Simulation summary

Calculations on the gas-phase reaction [AlMe2(NMe2)]2 → 2 AlMe2(NMe2) with a collision-limit estimate on r2SCAN-D4//PBE0-D3(BJ) (remark: not checked against measurements) yield a log10 of an upper bound on the high-pressure rate constant in s⁻¹ (200 °C) of -4.1, a log10 of an upper bound on the high-pressure rate constant in s⁻¹ (300 °C) of 0.1 and a log10 of an upper bound on the high-pressure rate constant in s⁻¹ (400 °C) of 3.0.
Calculations on the H₃O⁺-promoted hydrolysis of the Si–N bond of the Si3N4 model cluster SiF₃-N(SiH₃)₂ in water (extra explicit waters: 3, etchant: 1 M, mechanism: associative) with ωB97M-V/SMD//B3LYP-D4 (remark: this method missed its lab check) yield a Gibbs energy of the fourth transition state relative to the separated reactants (Si-N breaks, 25 °C) of 38.5 kJ/mol and a Gibbs energy of the product complex relative to the separated reactants (25 °C) of 6.6 kJ/mol.
With HSE06 + transition-state theory with a kT/h prefactor, we obtain for O-vacancy defect near the interface of an amorphous Al₂O₃ film on amorphous InGa₃Zn₂O₈ (0.8 Å into the amorphous InGa3Zn2O8 from interface 2, total charge +1, reaction: H in the O vacancy → the vacancy + H on a nearby anion) (remark: one path at one site in one model; not checked against measurements) a log10 of the zero-point-corrected forward rate per second (at 125 °C) of -10.8, a log10 of the zero-point-corrected forward rate per second (at 400 °C) of -0.9, a log10 of the zero-point-corrected reverse rate per second (at 125 °C) of 3.0 and a log10 of the zero-point-corrected reverse rate per second (at 400 °C) of 7.3.
Calculations on β-Ga2O3 (C2/m) with Cl on 2.78% of the O sites (1.6×10²¹ cm⁻³) (periodic array of neutral dopants, site beside 3 Ga (1 of them tetrahedral), at the undoped r2SCAN lattice, site symmetry m, no spin-orbit coupling) with TASK on r2SCAN geometries (remark: not checked against measurements) yield a shift of the valence band edge on doping (aligned at the host's cores) of -0.004 eV, a spectral weight kept by the valence band edge of 93 %, a share of the valence band edge on Cl of 2.5 %, a shift of the conduction band edge on doping (aligned at the host's cores) of -0.055 eV, a spectral weight kept by the conduction band edge of 97 % and a share of the conduction band edge on Cl of 1.1 %.
Calculations on the etch step *AsH2 + *AsH → *As + AsH3(g) (AsH3 forming from AsH2 and a neighbouring AsH; once the site has reacted with 3 HF) on bare In0.5Ga0.5As(110) (1.46 nm² cell) with ωB97M-V//r2SCAN+rVV10 (remark: not checked against measurements; a better way to the gas may need less; a higher saddle may lie on the way; the alloy is an ordered stand-in; the initial surface may have a lower form; the saddle covers only a later part of the step) yield an overall barrier (largest rise from any state to a later one, desorption included) of 1.61 eV.
With ωB97M-V//r2SCAN+rVV10, we obtain for the reaction Zn* + F* + Htfac(g) → Zn(tfac)* + HF(g) (tfac = trifluoroacetylacetonate) at a top Zn atom (originally bonded to 4 F and 1 O) on fluorinated (10-10) facet of wurtzite-phase ZnO carrying 11.9 F per square nanometre (1.34 nm² slab cell) (remark: not checked against measurements; the surface is metastable, as it has a lower form) a reaction energy of the ligand's uptake of -0.54 eV.
With transition-state theory on rev-vdW-DF2//r2SCAN+rVV10, we obtain for the reaction SnH4(g) → SnH3* + H* (dissociative adsorption) at two bonded surface atoms (bare Si and bare Si) on Si(110) with H termination away from the reaction site (in-plane supercell area 1.25 nm²) (remark: r2SCAN+rVV10 missed its lab check on barriers) a log10 of the rate of crossing the barrier in s⁻¹ (from the gas at 1 Torr, per free site, 400 °C) of 4.5, a log10 of the rate of crossing the barrier in s⁻¹ (from the gas at 1 Torr, per free site, 600 °C) of 4.0, a log10 of the rate of crossing the barrier in s⁻¹ (from the gas at 1 Torr, per free site, 800 °C) of 3.7, a log10 of the rate of crossing the barrier in s⁻¹ (from the gas at 1 Torr, per free site, 1000 °C) of 3.6, a log10 of the rate constant of crossing the barrier in s⁻¹ (from the adsorbed state, 400 °C) of 11.2 and a log10 of the rate constant of crossing the barrier in s⁻¹ (from the adsorbed state, 600 °C) of 11.4.
Calculations on a 4-layer stack of MoS2 in AbA CaC AcA CbC stacking (sites lettered from the bottom, anions in capitals) with optB86b-vdW (remark: not checked against measurements) yield a mean electrostatic potential at layer 2's atoms minus layer 1's (from the bottom) of 65.2 mV, a mean electrostatic potential at layer 3's atoms minus layer 2's (from the bottom) of 0.0 mV and a mean electrostatic potential at layer 4's atoms minus layer 3's (from the bottom) of -65.2 mV.